Simulation summary

the gas-phase dissociative electron attachment e⁻ + WOCl4(C2H4) → WCl4(C2H4)⁻ + O
functional: r2SCAN-D4//ωB97X-D3(BJ)
remark: not checked against measurements
thermochemical threshold energy at 0 K: 2.85 eV

dissociative electron attachment to gas-phase LaFCl2 yielding F⁻ and LaCl2
functional: CCSD(T)//ωB97X-D3(BJ)
remark: not checked against measurements
thermochemical threshold energy at 0 K: 3.46 eV

gas-phase dissociative ionization e⁻ + CNMe → CH2NC⁺ + H + 2 e⁻, parent molecule: methyl isocyanide
functional: B2GP-PLYP-D3(BJ)//ωB97X-D3(BJ)
remark: this method's mean absolute error is over its lab check's limit
thermochemical threshold energy at 0 K: 13.38 eV

gas-phase ion-pair formation e⁻ + Hacnac → CH3NHC(CH3)CHCO⁺ + CH3⁻ + e⁻, parent molecule: 4-methylamino-3-penten-2-one
functional: B2GP-PLYP-D3(BJ)//ωB97X-D3(BJ)
remark: not checked against measurements
thermochemical threshold energy at 0 K: 9.05 eV

gas-phase ion-pair formation e⁻ + SiF2(SMe) → SiF2⁺ + SMe⁻ + e⁻
functional: B2GP-PLYP-D3(BJ)//ωB97X-D3(BJ)
remark: not checked against measurements
thermochemical threshold energy at 0 K: 10.57 eV

gas-phase dissociative ionization e⁻ + InMeF(dmp) → InMe(dmp) + F⁺ + 2 e⁻, dmp: 3-dimethylaminopropyl
functional: B2GP-PLYP-D3(BJ)//ωB97X-D3(BJ)
remark: not checked against measurements
thermochemical threshold energy at 0 K: 22.82 eV

capture of a free electron by vapor-phase Fe(PF3)3 with dissociation to Fe(PF3)2⁻ + PF3
functional: B2GP-PLYP-D3(BJ)//ωB97X-D3(BJ)
remark: not checked against measurements; spin-contaminated
thermochemical threshold energy at 0 K: 0.51 eV

the gas-phase dissociative ionization e⁻ + CoH(CO)3 → Co(CO)3 + H⁺ + 2 e⁻
functional: r2SCAN-D4//ωB97X-D3(BJ)
remark: not checked against measurements; the double hybrid and the other functionals disagree
thermochemical threshold energy at 0 K: 15.98 eV

fragmentation of gaseous Cu(CO) into Cu⁻ and CO upon electron attachment
functional: ωB97M-V//ωB97X-D3(BJ)
remark: not checked against measurements
thermochemical threshold energy at 0 K: -0.76 eV

electron-impact ion-pair formation from gas-phase Cd(OH) giving Cd⁺ + OH⁻
functional: CCSD(T)//ωB97X-D3(BJ)
remark: not checked against measurements
thermochemical threshold energy at 0 K: 8.49 eV

production of CH3⁻ plus CH2Cl by dissociative attachment of a free electron to vapor-phase C2H5Cl, parent molecule: chloroethane
functional: CCSD(T)//ωB97X-D3(BJ)
remark: not checked against measurements
thermochemical threshold energy at 0 K: 3.71 eV

gas-phase dissociative ionization e⁻ + GaMe(NHtBu) → Ga(NHtBu)⁺ + CH3 + 2 e⁻
functional: ωB97M-V//ωB97X-D3(BJ)
remark: not checked against measurements
thermochemical threshold energy at 0 K: 8.72 eV

gas-phase dissociative ionization e⁻ + In(O)Me → InO⁺ (as loosely held pieces) + CH3 + 2 e⁻
functional: PBE0-D3(BJ)//ωB97X-D3(BJ)
remark: not checked against measurements
thermochemical threshold energy at 0 K: 11.02 eV

GeHFCl⁺ formation from gas-phase GeHFCl2 (e⁻ + GeHFCl2 → GeHFCl⁺ + Cl + 2e⁻)
functional: PBE0-D3(BJ)//ωB97X-D3(BJ)
remark: not checked against measurements
thermochemical threshold energy at 0 K: 12.54 eV

gas-phase dissociative ionization e⁻ + VO(OiPr)2 → VO(OiPr)⁺ + OiPr + 2 e⁻
functional: ωB97M-V//ωB97X-D3(BJ)
remark: not checked against measurements
thermochemical threshold energy at 0 K: 11.86 eV

the gas-phase dissociative ionization e⁻ + InMe2(tBu) → InMe2 + tBu⁺ + 2 e⁻
functional: PBE0-D3(BJ)//ωB97X-D3(BJ)
remark: not checked against measurements
thermochemical threshold energy at 0 K: 8.76 eV

CCl⁻ + Br dissociation channel of electron attachment to an isolated CClBr molecule
functional: B2GP-PLYP-D3(BJ)//ωB97X-D3(BJ)
remark: not checked against measurements
thermochemical threshold energy at 0 K: 1.36 eV

the gas-phase dissociative ionization e⁻ + YCl2Br → YClBr⁺ + Cl + 2 e⁻
functional: B2GP-PLYP-D3(BJ)//ωB97X-D3(BJ)
remark: not checked against measurements
thermochemical threshold energy at 0 K: 11.82 eV

reaction TaCl3I(g) + e⁻ → TaCl2I⁺(g) + Cl⁻(g) + e⁻
functional: ωB97M-V//ωB97X-D3(BJ)
remark: not checked against measurements
thermochemical threshold energy at 0 K: 8.26 eV

reaction Al(CF3)Cl(g) + e⁻ → Al(CF3)⁺(g) + Cl⁻(g) + e⁻
functional: PBE0-D3(BJ)//ωB97X-D3(BJ)
remark: not checked against measurements
thermochemical threshold energy at 0 K: 8.50 eV

gas-phase dissociative electron attachment e⁻ + 4-FC6H4NH2 → C6H5FN (SMILES [NH]c1ccc(F)cc1) + H⁻, parent molecule: 4-fluoroaniline
functional: CCSD(T)//ωB97X-D3(BJ)
remark: not checked against measurements
thermochemical threshold energy at 0 K: 3.12 eV

gas-phase ion-pair formation e⁻ + Mo(NtBu)Me2 → MoMe2⁻ + NtBu⁺ (rearranged) + e⁻
functional: r2SCAN-D4//ωB97X-D3(BJ)
remark: not checked against measurements; a ground state's spin is unsure
thermochemical threshold energy at 0 K: 9.88 eV

reaction AlCl2(NCO)(g) + e⁻ → AlCl(NCO)⁺(g) + Cl⁻(g) + e⁻
functional: r2SCAN-D4//ωB97X-D3(BJ)
remark: not checked against measurements
thermochemical threshold energy at 0 K: 9.20 eV

the gas-phase dissociative ionization e⁻ + Al(EtCp) → Al⁺ + EtCp + 2 e⁻
functional: PBE0-D3(BJ)//ωB97X-D3(BJ)
remark: not checked against measurements
thermochemical threshold energy at 0 K: 9.97 eV

formation of rearranged Mo(CO)(PH3)⁻ and neutral CO by DEA to gaseous Mo(CO)2(PH3)
functional: r2SCAN-D4//ωB97X-D3(BJ)
remark: not checked against measurements
thermochemical threshold energy at 0 K: 0.48 eV

the gas-phase dissociative electron attachment e⁻ + PtF5 → PtF4⁻ + F
functional: PBE0-D3(BJ)//ωB97X-D3(BJ)
remark: not checked against measurements
thermochemical threshold energy at 0 K: -3.79 eV

gas-phase dissociative electron attachment e⁻ + CF3COMe → CH3C(O)CF2⁻ + F, parent molecule: 1,1,1-trifluoroacetone
functional: B2GP-PLYP-D3(BJ)//ωB97X-D3(BJ)
remark: not checked against measurements
thermochemical threshold energy at 0 K: 3.30 eV

gas-phase ion-pair formation e⁻ + Sc(SiMe3)Cl2 → ScCl2⁻ + SiMe3⁺ + e⁻
functional: B2GP-PLYP-D3(BJ)//ωB97X-D3(BJ)
remark: not checked against measurements
thermochemical threshold energy at 0 K: 6.98 eV

gas-phase ion-pair formation e⁻ + AlH2(iBu) → AlH2⁻ + iBu⁺ (rearranged) + e⁻
functional: r2SCAN-D4//ωB97X-D3(BJ)
remark: not checked against measurements
thermochemical threshold energy at 0 K: 8.55 eV

gas-phase dissociative ionization e⁻ + GeMe2F2 → GeMe2F⁺ + F + 2 e⁻
functional: ωB97M-V//ωB97X-D3(BJ)
remark: not checked against measurements
thermochemical threshold energy at 0 K: 12.69 eV

the gas-phase ion-pair formation e⁻ + C(OH)2 → C(OH)⁺ + OH⁻ + e⁻
functional: ωB97M-V//ωB97X-D3(BJ)
remark: not checked against measurements
thermochemical threshold energy at 0 K: 10.91 eV

gas-phase reaction e + La(SiH3)3 → SiH3⁺ + La(SiH3)2 + 2e
functional: r2SCAN-D4//ωB97X-D3(BJ)
remark: not checked against measurements
thermochemical threshold energy at 0 K: 10.51 eV